SrCa3Pd (space group Pmn21) by r2SCAN+rVV10 -> Ca–Pd nearest-neighbor distance 2.79 Å, Sr–Pd nearest-neighbor distance 2.98 Å